First-principles data

At the PBEsol on HSE06 geometries level, Au on Si's site next to Se on Si's site in diamond cubic Si (Fd-3m) (charge +2, spin 1/2, about Cs symmetry, nucleus: Si with 4 Si at 2.35 to 2.36 Å, 3.76 Å from the atom with the most spin, mean of 2 alike) (remark: the isotropic part lacks core polarization) shows a Si-29 contact hyperfine constant of -15.6 MHz and an axial spin-dipolar term b of the ²⁹Si A-tensor (A∥ = a_iso + 2b) of -4.20 MHz.

According to DD-PBE0 on HSE06 geometries, Al on Si's site next to Al on Si's site in 4H-SiC (P63mc) (4H polytype, charge -1, spin 1/2, on the hexagonal site of Si and the hexagonal site of Si, about Cs symmetry, nucleus: Si with 4 C at 1.83 to 1.90 Å, 1.83 Å from the atom with the most spin, mean of 2 alike) (remark: the isotropic part lacks core polarization) has a Si-29 contact hyperfine constant of 16.8 MHz and an axial spin-dipolar term b of the ²⁹Si A-tensor (A∥ = a_iso + 2b) of -0.11 MHz.

According to HSE06, a Nb dopant on a Si site (Nb_Si) in β-trisilicon tetranitride (charge 0, spin 1/2, about Cs symmetry, nucleus: Si with 4 N at 1.71 to 1.76 Å, 3.0 Å from the atom with the most spin, mean of 2 alike) (remark: the isotropic part lacks core polarization) has a Si-29 contact hyperfine constant of -16.5 MHz and an axial spin-dipolar term b of the ²⁹Si A-tensor (A∥ = a_iso + 2b) of 0.50 MHz.